Q: What does PET-OMat-S (machine-learned potential) give for the cesium copper zirconium telluride Cs2Cu2ZrTe4 in C222 (remark: without LO-TO splitting)?
A: The maximum zone-center phonon frequency (no LO-TO splitting) is 234 cm-1.

Task: estimate the PET-MAD-S 1.6 (machine-learned potential) result for Cs1 F1 I1 in I4/mmm (remark: without LO-TO splitting).
Answer: maximum zone-center phonon frequency (no LO-TO splitting) 258 cm-1

Task: estimate the GGA-PBEsol result for the Zr-Fe-Co-Zn compound Zr8FeCoZn2 in I4/mmm (remark: without LO-TO splitting).
Answer: maximum zone-center phonon frequency (no LO-TO splitting) 234 cm-1

Task: estimate the HSE06 hybrid DFT result for the Hf-Cr-Pt compound Hf2CrPt in P4/mmm (remark: without LO-TO splitting).
Answer: maximum zone-center phonon frequency (no LO-TO splitting) 231 cm-1

Q: What does GGA-PBEsol give for the nickel nitride Ni8N in Fm-3m (remark: without LO-TO splitting)?
A: The maximum zone-center phonon frequency (no LO-TO splitting) is 627 cm-1.

Task: estimate the PET-OMat-S (machine-learned potential) result for the Ag-Cu compound AgCu8 in R-3 (remark: without LO-TO splitting).
Answer: maximum zone-center phonon frequency (no LO-TO splitting) 220 cm-1

Q: What does PET-OMat-S (machine-learned potential) give for the Sc-Co-Ag compound Sc4CoAg3 in P4/mmm (remark: without LO-TO splitting)?
A: The maximum zone-center phonon frequency (no LO-TO splitting) is 257 cm-1.

Q: What does PET-OMat-S (machine-learned potential) give for the barium mercury phosphide BaHgP in P63/mmc (remark: doubtful: it relaxed to a cell whose proportions differ from the given one's by over 8%; without LO-TO splitting)?
A: The maximum zone-center phonon frequency (no LO-TO splitting) is 155 cm-1.